{"compound": "WOCl4 on the Si(100)-(2×1):Cl surface, one Cl on every dimer atom", "system": "adsorbed without dissociation, 0.85/nm²", "method": "HSE06-D3//r2SCAN+rVV10", "remark": "not checked against measurements", "E_slab+ads − E_slab − E_ads,free [eV]": -0.58}
{"compound": "WF6 bound to hydroxylated α-Al2O3(0001), areal density of bridging OH 15.3/nm²", "system": "adsorbed without dissociation, 0.73/nm²", "method": "RPA@PBEsol//r2SCAN+rVV10", "remark": "not checked against measurements; a bond of the surface opens", "E_slab+ads − E_slab − E_ads,free [eV]": -0.50}
{"compound": "SiHMe3 adsorbed on β-Si3N4(0001) with 6.0 NH2 and 6.0 NH per nm²", "system": "adsorbed without dissociation, 0.67/nm²", "method": "RPBE-D3//r2SCAN+rVV10", "remark": "not checked against measurements", "E_slab+ads − E_slab − E_ads,free [eV]": -0.45}
{"compound": "N2H4 adsorbed on fluorinated wurtzite ZnO(10-10), with 11.9 F per nm²", "system": "coverage 0.75 per nm², intact", "method": "ωB97M-V//r2SCAN+rVV10", "remark": "not checked against measurements; the surface is metastable, as it has a lower form; a bond of the surface opens", "E_slab+ads − E_slab − E_ads,free [eV]": -1.92}
{"compound": "MeSH adsorbed on dried amorphous SiO2, with strained, exposed Si and 1.4 free OH per nm²", "system": "adsorbed without dissociation, 0.69/nm²", "method": "HSE06-D3//r2SCAN+rVV10", "remark": "the same calculation in r2SCAN+rVV10 missed its lab check; one small patch, and a learned potential made the glass; the surface is metastable, as it has a lower form", "E_slab+ads − E_slab − E_ads,free [eV]": -1.01}
{"compound": "MoCl3 adspecies on the Si termination of Mo5Si3(110)", "method": "RPBE//rev-vdW-DF2", "remark": "the same calculation in rev-vdW-DF2 missed its lab check", "chemisorption or physisorption energy (negative if bound) [eV]": -3.22, "E_f [reference phases: Mo(s), HCl(g), H2(g)] [eV]": -2.65}
{"compound": "WCl5 on the monoclinic HfO2(-111) facet, hydroxylated with 2.3 terminal and 2.3 bridging OH per nm² and carrying 2.3 H2O per nm²", "system": "adsorbed without dissociation, 0.76/nm²", "method": "ωB97M-V//r2SCAN+rVV10", "remark": "not checked against measurements; a bond of the surface opens", "E_slab+ads − E_slab − E_ads,free [eV]": -3.41}
{"compound": "NHNH/HfN(100) with mixed Hf/N termination", "method": "RPBE//rev-vdW-DF2", "remark": "the same calculation in rev-vdW-DF2 missed its lab check; the program warned about an electronic state", "chemisorption or physisorption energy (negative if bound) [eV]": -2.42, "energy of formation from NH3(g) and H2(g) [eV]": 0.84}
{"compound": "SiH3Cl adsorbate on Mo(111)", "method": "RPBE//rev-vdW-DF2", "remark": "the same calculation in rev-vdW-DF2 missed its lab check; some starts fell apart, so it may be short-lived", "chemisorption or physisorption energy (negative if bound) [eV]": -1.15, "formation energy (gas-phase references: SiH4, HCl, H2) [eV]": -1.84}
{"compound": "H2 adsorbed on 4H-SiC(0001), with one OH on each top Si atom", "system": "coverage 1.02 per nm², intact", "method": "rev-vdW-DF2//r2SCAN+rVV10", "remark": "not checked against measurements; an idealized termination", "E_slab+ads − E_slab − E_ads,free [eV]": -0.05}
{"compound": "SiMe3(NMe2) adsorbed on fluorinated monoclinic ZrO2(-111), with 18.0 F per nm²", "system": "coverage 0.75 per nm², intact", "method": "RPBE-D3//r2SCAN+rVV10", "remark": "not checked against measurements; the surface is metastable, as it has a lower form; a bond of the surface opens", "E_slab+ads − E_slab − E_ads,free [eV]": -0.60}
{"compound": "cyclo[CH(CH2CH3)CH2CH2CH2CH2] adsorbed on Ru(0001)", "method": "optB88-vdW//rev-vdW-DF2", "remark": "the same calculation in rev-vdW-DF2 missed its lab check", "chemisorption or physisorption energy (negative if bound) [eV]": -0.95, "energy of formation from CH4(g) and H2(g) [eV]": 3.70}